Computed values

Compound & Space group & Case & Functional & Remark & Result & experiment \\
\hline
Ba2Zr2N5 & P4/mmm & - & SevenNet-0 (machine-learned potential) & - & elastic constant C44 41.19 GPa; Poisson's ratio (Hill average) 0.368; longitudinal speed of sound in a polycrystal 5.011 km/s; transverse speed of sound in a polycrystal 2.291 km/s; elastic Debye temperature 292.1 K & - \\
Hg6SSeTe4 & P3m1 & - & Stillinger-Weber (force field) & - & elastic constant C44 14.35 GPa; Poisson's ratio (Hill average) 0.348; longitudinal speed of sound in a polycrystal 2.902 km/s; transverse speed of sound in a polycrystal 1.401 km/s; elastic Debye temperature 149.1 K & - \\
Ir21B6Sn2 & Fm-3m & under 10 GPa pressure & r²SCAN & - & lattice constant a 11.39 Å; density 19.51 g/cm³; mean distance to the nearest neighbour 2.300 Å; shortest distance from Ir to its first shell of neighbours 2.237 Å; longest distance from Ir to its first shell of neighbours 2.689 Å; change in volume -2.795 % & - \\
TaAs (tantalum arsenide) & I41md & -2% [100] uniaxial strain & r²SCAN & - & lattice constant c 11.80 Å; density 12.32 g/cm³; mean distance to the nearest neighbour 2.605 Å; shortest distance from As to its first shell of neighbours 2.601 Å; longest distance from As to its first shell of neighbours 2.614 Å; mean transverse strain 0.684 % & unstrained TaAs (NbAs type, I41md): a = 3.437, c = 11.656 Å \\
Mg3MoO6 & R3 & - & MACE-MPA-0 (machine-learned potential) & - & bulk modulus 135 GPa & - \\
GaIn5P3Sb3 & Pmm2 & - & HSE06 & - & calculated band gap 0.37 eV & - \\
La2Pt2In & P4/mbm & - & PBEsol & - & volume 23.9 Å³ per atom & - \\
Pt2Ge3 & P-3m1 & - & RPA@r2SCAN & doubtful: it includes the strain energy of another functional's geometry & formation energy -0.14 eV per atom & - \\
Nb3Pt3Ge2Si & P-62m & - & PET-OMat-S (machine-learned potential) & - & shear modulus (Hill average) 72.22 GPa; Young's modulus (Hill average) 193.4 GPa; Poisson's ratio (Hill average) 0.339; longitudinal speed of sound in a polycrystal 4.987 km/s; transverse speed of sound in a polycrystal 2.462 km/s; elastic Debye temperature 326.1 K & - \\
Al2W3O12 (aluminum tungstate) & Pbcn & - & GW (G0W0@r2SCAN) & - & calculated smallest direct gap 7.593 eV & - \\
ScCsSe2O8 & P-3m1 & keeping the ScTlSe2O8 lattice & DD-RSH-CAM & - & calculated smallest direct gap 8.661 eV; median energy of the optical transitions 15.39 eV & - \\
ordered Sn0.75Ge0.25Te & P2/c & -3% [001] uniaxial strain & PBEsol & - & volume 29.2 Å³ per atom & - \\